At the LAK with a full core hole on r²SCAN geometries level, an O atom (neighbours Ga at 1.84 Å (which has 4 O), Zn at 2.00 Å (4 O), Zn at 2.10 Å (5 O), Zn at 2.22 Å (5 O)) in non-crystalline InGaZnO4 (sample 5, generated by quenching, no defect introduced, smeared by 1 eV, energy axis anchored to the peak position measured for ZnO) (remark: not checked against measurements; a learned potential made the glass) shows a maximum cross-section σ_max of the 1st of 3 O K-edge absorption peaks of 1.34 Mb, an oxygen K-edge photoabsorption cross section at peak 2 of 3 of 0.50 Mb and an oxygen K-edge X-ray absorption cross section at peak 3 of 3 of 0.39 Mb.

According to r²SCAN with a full core hole, an O atom (neighbours Ga at 1.93 Å (which has 5 O), In at 2.02 Å (5 O), In at 2.13 Å (6 O)) in amorphous In-Ga-O with In:Ga = 1:1 (sample 3, generated by quenching, no defect introduced, smeared by 1 eV, energy axis anchored to the peak position measured for ZnO) (remark: not checked against measurements; a learned potential made the glass) has a maximum cross-section σ_max of the 1st of 4 O K-edge absorption peaks of 0.96 Mb, an oxygen K-edge photoabsorption cross section at peak 2 of 4 of 0.79 Mb, an oxygen K-edge X-ray absorption cross section at peak 3 of 4 of 0.72 Mb and an O K-edge absorption cross section at the 4th of 4 peaks of 0.46 Mb.

According to r²SCAN with a full core hole, an O atom (neighbours Zn at 1.95 Å (which has 4 O), Zn at 1.98 Å (4 O), In at 2.08 Å (6 O), In at 2.08 Å (6 O)) in amorphous In-Zn-O with In:Zn = 1:3 (sample 3, generated by quenching, no defect introduced, smeared by 1 eV, energy axis anchored to the peak position measured for ZnO) (remark: not checked against measurements; a learned potential made the glass) has an O K-edge XAS cross section at the maximum of the sole peak of 1.27 Mb.

At the LAK with a full core hole on r²SCAN geometries level, an O atom (of a hydroxyl; neighbours Zn at 2.02 Å (which has 4 O), In at 2.13 Å (5 O), In at 2.38 Å (5 O); H at 0.970 Å; 0.97 Å from the defect) at interstitial H (charge +1; as a hydroxyl; nearest metals Zn at 2.5 Å, In at 2.5 Å, Zn at 2.7 Å, In at 2.8 Å and Ga at 3.5 Å) in amorphous oxide with a metal composition of In:Ga:Zn = 3:1:2 (spectrum broadened by 1 eV, photon energies calibrated using the experimental ZnO peak) (remark: not checked against measurements; a learned potential made the glass; includes a lasting rearrangement of the glass) shows a maximum cross-section σ_max of the 1st of 3 O K-edge absorption peaks of 1.77 Mb, an oxygen K-edge photoabsorption cross section at peak 2 of 3 of 0.56 Mb and an oxygen K-edge X-ray absorption cross section at peak 3 of 3 of 0.62 Mb.